DFT results

YScIr2Ga4 in Amm2 | r2SCAN meta-GGA | per-atom electron population of the occupied Ga(4s) states: 1.1 | DOS-weighted average of E − EF over occupied Ga 4s states: -6.92 eV | per-atom electron population of the occupied Ga(4p) states: 2.2 | DOS-weighted average of E − EF over occupied Ga 4p states: -3.30 eV
CaMgNbO4F in C2/c | r2SCAN meta-GGA | Bader partial charge averaged over Ca sites: 1.66 e | Bader partial charge averaged over Mg sites: 1.78 e | Bader partial charge averaged over Nb sites: 2.67 e | Bader partial charge averaged over O sites: -1.31 e | Bader partial charge averaged over F sites: -0.89 e
Zr2FeCo in P4/mmm | r2SCAN meta-GGA | μ_Zr: -0.39 μ_B | μ_Fe: 1.56 μ_B | μ_Co: 1.41 μ_B
La2Pd2O5 in P42/m | r2SCAN meta-GGA | electron effective mass m*: 1.50 m_e
Cs2RbRhO2 in Pnnm | r2SCAN+rVV10 | magnetization M: 0.0 μB per atom
In3Ga4Ge2 in P-62m | r2SCAN meta-GGA | worst-axis ρ0λ: 13.8 ×10⁻¹⁶ Ω m²
CaAg8Zn4 in I4/mmm | r2SCAN meta-GGA | mean Bader atomic volume of calcium: 14.2 Å3 | mean Bader atomic volume of silver: 19.4 Å3 | mean Bader atomic volume of zinc: 14.2 Å3
SrH2Cl2 in C2/m | r2SCAN+rVV10 | mean Bader atomic volume of strontium: 19.4 Å3 | mean Bader atomic volume of hydrogen: 9.6 Å3 | mean Bader atomic volume of chlorine: 36.3 Å3
Mg5In6Al in Immm | r2SCAN meta-GGA | mean Bader atomic volume of magnesium: 8.1 Å3 | mean Bader atomic volume of indium: 34.3 Å3 | mean Bader atomic volume of aluminum: 23.4 Å3
MgCd5P2Cl6 in P-3m1 | r2SCAN+rVV10 | ΔE_hull: 13 meV/atom | crystal binding energy relative to isolated atoms: 2.81 eV atom⁻¹ | ρ: 4.11 g/cm^3
CeCo2Br8 in C2/c | r2SCAN+U+rVV10 | θCW: -3.8 K
Ba2La2Cu2Fe2O11 in P4mm | r2SCAN+U | dNN(Fe–O): 1.79 Å | dNN(Cu–O): 1.88 Å | dNN(La–O): 2.66 Å | dNN(Ba–O): 2.78 Å
PdRe2O8 in P-3 | r2SCAN+rVV10 | in-plane (ab) electron effective mass: 7.3 m_e | electron effective mass along the c axis: 19 m_e
Sc6Pt5 in Immm | r2SCAN meta-GGA | per-atom electron population of the occupied Sc(3d) states: 1.8 | DOS-weighted average of E − EF over occupied Sc 3d states: -2.82 eV | per-atom electron population of the occupied Pt(5d) states: 9.0 | DOS-weighted average of E − EF over occupied Pt 5d states: -4.05 eV
IrPt3 in P4/nmm | r2SCAN meta-GGA | volume-specific absorption cross-section σ_abs/V of a small sphere in H₂O (400–700 nm): 9.4 μm²/μm³ | volume-specific absorption cross-section σ_abs/V of a small sphere in H₂O (700–1350 nm): 1.6 μm²/μm³
Sc6BTe5 in C2/m | r2SCAN meta-GGA | E_form: -1.2 eV atom⁻¹
TiV5Pd2 in P-4m2 | r2SCAN meta-GGA | magnetization M: 0.0 μB per atom
CrCo2Ni in R-3m | r2SCAN + SOC | Co orbital moment for magnetization along the c axis: 0.063 μ_B | Ni orbital moment for magnetization along the c axis: 0.016 μ_B | Co orbital moment for magnetization along the a axis: 0.064 μ_B | Ni orbital moment for magnetization along the a axis: 0.013 μ_B
PaNH2 in Pmmn | r2SCAN meta-GGA | me*[010]: 0.83 m_e | electron effective mass along the c axis: 3.6 m_e | electron effective mass along a: 9.8 m_e
VRuP in P-62m | r2SCAN meta-GGA | per-atom electron population of the occupied V(3d) states: 3.9 | DOS-weighted average of E − EF over occupied V 3d states: -1.85 eV | per-atom electron population of the occupied Ru(4d) states: 7.3 | DOS-weighted average of E − EF over occupied Ru 4d states: -3.12 eV | per-atom electron population of the occupied P(3p) states: 3.6 | DOS-weighted average of E − EF over occupied P 3p states: -5.22 eV
ZrNbSe4 in C2/m | r2SCAN+rVV10 | reflectance (λ = 450 nm): 24 % | reflectance (λ = 550 nm): 34 % | reflectance (λ = 633 nm): 39 % | reflectance (λ = 650 nm): 40 %
Co3RhAs4 in Pm | r2SCAN meta-GGA | plasma energy: 3.35 eV | vF,rms: 4.42 ×10⁵ m/s | ρλ: 20.5 ×10⁻¹⁶ Ω m² | minimum plasma energy ħω_p: 2.52 eV | plasma frequency along the direction where it is highest: 4.23 eV | resistivity scaling figure of merit ρλ for the best axis: 12.9 ×10⁻¹⁶ Ω m²
CrTi2Te4 in C2/m | r2SCAN meta-GGA (remark: metallic, and in good metals electrons carry most of the heat) | ratio of bulk to shear moduli (K/G): 1.56 | speed of longitudinal sound waves: 3.94 km s⁻¹ | shear wave velocity: 2.32 km s⁻¹ | mean sound velocity vm: 2.57 km s⁻¹ | Debye temperature: 260 K | κL,min: 0.55 W m⁻¹ K⁻¹
Nb3Mn2Fe in P4/mmm | r2SCAN meta-GGA | μ_Mn: -0.08 μ_B | μ_Fe: 1.82 μ_B
ZrTiPt in Imma | r2SCAN meta-GGA | electric field gradient Vzz at Zr: 3.19 ×10²¹ V/m² | quadrupole asymmetry parameter for zirconium: 0.15 | modulus of the zirconium nuclear quadrupole coupling e²Qq/h: 13.6 MHz | highest Zr NQR frequency: 4.05 MHz | electric field gradient Vzz at Ti: -2.20 ×10²¹ V/m² | quadrupole asymmetry parameter for titanium: 0.92
NbNi12Zn3 in P4/mmm | r2SCAN meta-GGA | volume dependence of the magnetic moment, ∂ln m/∂ln V: 0.88 | B: 201 GPa
Zn2CoAsO6 in C2/c | r2SCAN+U | valence-band separation Ev1 − Ev2: 0.05 eV
Sr2PtAl7 in P-4m2 | r2SCAN meta-GGA | imaginary part of the dielectric constant due to interband transitions at 3 eV: 15 | imaginary part of the dielectric constant due to interband transitions at 5 eV: 4.7
Sc4SeS3 in P63/mmc | r2SCAN meta-GGA | plasma energy: 2.94 eV | vF,rms: 3.87 ×10⁵ m/s | ρλ: 23.9 ×10⁻¹⁶ Ω m² | minimum plasma energy ħω_p: 2.18 eV | plasma frequency along the direction where it is highest: 3.26 eV | resistivity scaling figure of merit ρλ for the best axis: 20.6 ×10⁻¹⁶ Ω m²
TlYMgCl6 in P-31c | r2SCAN+rVV10 | per-atom electron population of the occupied Tl(6s) states: 2.0 | centre of gravity of the occupied Tl 6s states with respect to the top of the valence band: -2.67 eV | per-atom electron population of the occupied Tl(6p) states: 0.7 | per-atom electron population of the occupied Y(4d) states: 1.6 | per-atom electron population of the occupied Cl(3p) states: 5.5 | centre of gravity of the occupied Cl 3p states with respect to the top of the valence band: -2.01 eV
Ag2CdSiTe4 in I-42m | r2SCAN+rVV10 | electron effective mass mn* (density of states): 0.099 m_e | Nc at room temperature: 7.8e+17 cm⁻³ | gap to the next-higher conduction band: 1.12 eV | effective hole mass: 0.52 m_e | density-of-states mass md* for holes: 1.1 m_e | 300 K effective density of valence-band states NV: 2.8e+19 cm⁻³
Hf8RhPd3 in P4/mmm | r2SCAN meta-GGA | spectral width of the hyperbolic regime: 0.00 eV | avg. Im ε_inter for λ from 800 to 2500 nm: 29